DFT results

The Cl–Ge complex (Cl_{i}–Ge_{Si}) in Si (charge +1, atom: Ge with 4 Si at 2.36 to 2.41 Å, part of the defect) was studied in r²SCAN ΔSCF (remark: such values missed their lab check; one k-point can split like atoms by about 0.3 eV), where its core-level Ge 2p binding-energy shift (relative to Ge on Si's site at charge 0) equals 0.32 eV, its initial-state part of the Ge 2p shift (relative to Ge on Si's site at charge 0) equals 0.34 eV and its final-state (screening) part of the Ge 2p shift (relative to Ge on Si's site at charge 0) equals -0.02 eV.
the aqueous cleavage of the Si-N bond of Si(OH)3-N(SiH3)2 (a cluster model of silicon nitride) by two HF (3 further explicit waters, etchant at 1 mol/L, its parts already together, associative path) was studied in LC-ωPBE-D3(BJ)/SMD//B3LYP-D4 (remark: this method missed its lab check), where its Gibbs energy of the reactant complex relative to the separated reactants (25 °C) equals 31.4 kJ/mol, its Gibbs energy of the first transition state relative to the separated reactants (Si-F forms, 25 °C) equals 65.1 kJ/mol, its Gibbs energy of the first intermediate relative to the separated reactants (adduct, 25 °C) equals 42.5 kJ/mol, its Gibbs energy of the second intermediate relative to the separated reactants (adduct, 25 °C) equals 28.8 kJ/mol, its Gibbs energy of the third transition state relative to the separated reactants (H transfer, 25 °C) equals 55.3 kJ/mol and its Gibbs energy of the third intermediate relative to the separated reactants (adduct, 25 °C) equals 42.7 kJ/mol.
A vacancy of In in InGaZnO4 (P2/m) (Ga and Zn ordered in rows, charge -1, spin 1, on the In site with 6 O at a mean 2.19 Å, about C2h symmetry, nucleus: In with 6 O at 2.12 to 2.28 Å, 3.98 Å from the atom with the most spin, mean of 2 alike) was studied in HSE06 hybrid DFT (remark: this charge is never the stable one; the isotropic part lacks core polarization), where its isotropic ¹¹⁵In hyperfine coupling a equals -2.95 MHz and its axial ¹¹⁵In hyperfine coupling b (A∥ = a + 2b) equals -0.13 MHz.
Within PBEsol ΔSCF on r²SCAN+rVV10 geometries, a surface Mo atom (bonded to O and 10 Mo, and to F of the adsorbate; 1.1 Å below the adsorbate-free surface's top heavy atom; one of 4 alike) beside reacted SF6 (split into F3S (on O) and 3 × F (on Mo)) on Mo(110)-(2×1)-O (θ = 1/2, 3-fold hollow sites) (coverage 0.89 per nm²) (remark: its lab check passed, but had no case like this; other products may be lower) is found to have a core-level Mo 3d5/2 binding energy (from the Fermi level, calibrated to one measured line) of 228.28 eV and a core-level Mo 3d5/2 binding-energy shift (relative to the substrate's own line) of 0.38 eV.
A surface Ru atom (bonded to 6 Al and 4 Ru, and to 2 C of the adsorbate; 0.2 Å above the adsorbate-free surface's top heavy atom) beside intact adsorbed tricarbonyl(2,3-dimethylbutadiene)ruthenium on bare RuAl(110) (coverage 1.00 per nm²) was studied in r²SCAN ΔSCF on r²SCAN+rVV10 geometries (remark: its lab check passed, but had no case like this; at best metastable, as a reacted form is lower), where its core-level Ru 3d5/2 binding-energy shift (relative to the substrate's own line) equals 0.58 eV, its initial-state part of the Ru 3d5/2 shift (relative to the substrate's own line) equals 0.49 eV and its final-state (screening) part of the Ru 3d5/2 shift (relative to the substrate's own line) equals 0.09 eV.
the gas-phase reaction PH2(nPr) → PH3 + propene was studied in PBE0-D3(BJ), where its magnitude of the transition state's imaginary frequency equals 1351 cm-1, its C-H distance in the transition state (breaking bond) equals 1.394 Å, its P-C distance in the transition state (breaking bond) equals 2.466 Å and its P-H distance in the transition state (forming bond) equals 1.679 Å.
Within DD-r²SCAN + one-dimensional multiphonon theory with HSE06 coupling, Se on O's site in monoclinic HfO2 (P21/c) (on the O site with 3 Hf neighbours at a mean 2.08 Å, net spin 0 μB at charge 0 and 1 μB at charge -1) (remark: from an extrapolated curve; near or past the s-wave limit, so it only shows fast capture; such values missed their lab check badly, and real capture can be far faster) is found to have a direct multiphonon capture cross-section at 300 K (electron capture at charge 0) of 1.1e-13 cm².
the reaction Rh(CH2CHCH2)3* → Rh(CH2CHCH2)2* + CH2CHCH2* on Al/Rh-terminated RhAl(110) was studied in r²SCAN+rVV10//rev-vdW-DF2 (remark: the same calculation in rev-vdW-DF2 missed its lab check; only an estimate, as no saddle converged), where its activation barrier from the adsorbed reactant equals 0.84 eV and its energy of the transition state relative to the gas-phase reactant equals -0.20 eV.